First-principles data

When a Pᵢ× center in Ga₆NP₅ (C222) (24-atom supercell, elemental reference states) is calculated with HSE06 (remark: doubtful: it includes the strain energy of another functional's geometry), the defect formation enthalpy ΔH_f is 2.74 eV. We ran r2SCAN+D3(BJ) on a Sb_Ag× center in RbK₃Ag₂Sb₂ (Pm) (32-atom supercell, elemental reference states) (remark: doubtful) and found that its defect formation enthalpy ΔH_f is 0.50 eV. We ran HSE06 on a neutral Al vacancy in ZrRuIrAl (F-43m) (32-atom cell, from the pure elements) (remark: doubtful: it includes the strain energy of another functional's geometry) and found that its defect formation enthalpy ΔH_f is 5.88 eV. When a v_Pd× center (site 3 of 4) in PtPd₉Au₂ (P4/mmm) (24-atom supercell, elemental reference states) is calculated with PBEsol, the defect formation enthalpy ΔH_f is 1.23 eV.